Simulation summary

## RbK2Cu3P2 (space group R-3m), +2.25% uniaxial strain along [11-20]
DFT-HSE06 results
remark: doubtful
mean electron mass: 0.41 electron masses

## ordered Sc₀.₅Ga₀.₂₅Al₀.₂₅N (space group #82), under uniaxial strain of +1.5% in the [110] direction
DFT-PBEsol results
remark: without LO-TO splitting
top optical phonon: 635 cm⁻¹

## WAs₂ (space group #12), under biaxial strain of +2.4% in the (001) plane
OFR2 results
computed band gap: 0.00 eV

## Fe₂Sr₃O₄I₂ (space group #139)
DFT-r2SCAN results
density: 5.194 g/cm³
mean distance to the nearest neighbour: 2.429 Å
lattice constant a: 4.045 Å
lattice constant c: 27.06 Å
mean distance from the I site to its 14 nearest neighbours: 3.814 Å

## AgSbTe₂ (space group #65), at the lattice parameters of AuSbTe₂
DFT (LDA) results
remark: doubtful
mean Fermi velocity: 8.132 10⁵ m/s

## ScYLa₂O₆ (space group #14), under biaxial strain of +0.8% in the (001) plane
DFT-HSE06 results
volume: 14.3 Å³ per atom

## low-cristobalite AlPO4 (space group C2221)
HSE06@PBE results
computed smallest direct gap: 7.492 eV

## B₆As₅Sb (space group #8), under biaxial strain of +2% in the (001) plane
CHGNet 0.3.0 (machine-learned potential) results
energy relative to the unstrained cell: 4.709 meV/atom
mean in-plane stress, positive in tension: 2.448 GPa

## CO₂ (space group #136)
rev-vdW-DF2 results
computed smallest direct gap: 6.812 eV

## C2H12F6N6Ti (space group C2/m), +2.4% biaxial strain in the (001) plane
r²SCAN+rVV10 results
remark: doubtful
hole mass (harmonic mean over directions): 2.249 m_e

## V₅TiC₄ (space group #83)
GFN1-xTB (tight binding) results
bulk modulus: 173 GPa

## SnCd₄STe₄ (space group #166)
DFT-PBEsol results
volume: 26.2 Å³ per atom

## Sn₃HfS₈ (space group #156)
HSE06+D3(BJ) results
computed band gap: 2.02 eV

## PtW₃S₆Se₂ (space group #156), at the lattice parameters of Zr₃PtS₆Se₂
r²SCAN+rVV10 results
mean distance to the nearest neighbour: 2.497 Å
mean distance from the W site to its 6 nearest neighbours: 2.519 Å

## CuPtPS₂ (space group #36)
DFT-PBEsol results
lowest optical phonon at the zone centre (negative if imaginary): 87.86 cm⁻¹

## Mg2Hg2SSe3 (space group R3m)
DFT-HSE06 results
computed smallest direct gap: 0.906 eV

## Sn₂CaSe₃ (space group #71)
PET-OMat-S (machine-learned potential) results
volume: 27.7 Å³ per atom

## PuNTe (space group P4/nmm), +3% biaxial strain in the (001) plane
DFT-PBEsol results
strain normal to the (001) plane: -3.371 %

## SnGaPt₂Mg₄ (space group #187)
DFT-r2SCAN results
lattice constant a: 4.490 Å
lattice constant c: 8.534 Å
density: 7.530 g/cm³
mean distance to the nearest neighbour: 2.676 Å
shortest distance from Pt to its first shell of neighbours: 2.593 Å
longest distance from Pt to its first shell of neighbours: 3.008 Å

## MnZrO₄ (space group #14), at 1.5 gigapascals
PBEsol+DMFT results
largest lasting moment of a d shell in the paramagnet: 2.967 μB
largest instantaneous moment of a d shell: 3.166 μB

## VHf₂S₂Se₄ (space group #164)
r²SCAN+rVV10 results
density of states within about 0.2 eV of the Fermi level: 0.239 states/eV per atom
spin polarisation near the Fermi level: 77.18 %
largest spin moment on one atom: 1.425 μB

## InMg₂SbO₆ (space group #146), under uniaxial strain of +1% in the [0001] direction
DFT-PBEsol results
onset of strong absorption (10 per μm): 3.417 eV
reflectance at 589 nm: 13.55 %
refractive index at 589 nm: 2.165
extinction coefficient at 589 nm: 0.000
refractive index at 193 nm: 1.995
extinction coefficient at 193 nm: 0.728

## In₃NaSb₂Te₂ (space group #115)
PET-MAD-S 1.6 (machine-learned potential) results
shear modulus (Hill average): 6.06 GPa
Young's modulus (Hill average): 17.09 GPa
elastic constant C11: 57.56 GPa
elastic constant C12: 13.27 GPa
elastic constant C13: 24.08 GPa
elastic constant C33: 43.87 GPa

## TiZr₂S₃Se₃ (space group #146)
r²SCAN+D3(BJ) results
volume: 22.9 Å³ per atom

## Al₂Rh₃IrW₂ (space group #65)
DFT-r2SCAN results
density: 13.73 g/cm³
mean distance to the nearest neighbour: 2.603 Å
lattice constant a: 5.660 Å
lattice constant b: 13.97 Å
lattice constant c: 5.645 Å

## AlWTiC (space group #187)
DFT-PBEsol results
energy of formation: -0.49 eV per atom

## LiFeC2O6 (space group R-3)
vdW-DF-C09 results
remark: not the ground state
largest spin moment on one atom: 4.001 μB

## CuZnPt₂Mn₄ (space group #21)
DFT-r2SCAN results
net moment: 0.01 μB per atom

## Cu₂SrGeSb₂ (space group #164), under biaxial strain of -1% in the (0001) plane
DFT-PBEsol results
density of states within about 0.2 eV of the Fermi level: 0.127 states/eV per atom
energy relative to the unstrained cell: 1.659 meV/atom
mean in-plane stress, positive in tension: -1.256 GPa

## Mo₄N₃ (space group #139), at the lattice parameters of Ti₄N₃
DFT (LDA) results
density of states within about 0.2 eV of the Fermi level: 0.859 states/eV per atom

## La₃Y₅Sb₈ (space group #166)
DFT-PBEsol results
energy of formation: -1.21 eV per atom

## Pd₈Cr (space group #139), in the ferromagnetic phase
DFT-HSE06 results
density of states within about 0.4 eV of the Fermi level: 0.705 states/eV per atom
spin polarisation near the Fermi level: 55.86 %
largest spin moment on one atom: 3.569 μB